First-principles data

DFT-r2SCAN run on Ta3W2Mo2 (P-1), (010) surface, d_slab = 11.9 Å finished: electronic density of states near the Fermi level (within about 0.2 eV) = 0.704 states/eV per atom
vdW-DF-cx run on CoNi5 (P2/m), (001) surface, d_slab = 18.0 Å finished: electronic density of states near the Fermi level (within about 0.2 eV) = 1.403 states/eV per atom, spin polarization around the Fermi energy = -76.99 %, largest on-site spin moment = 1.709 μ_B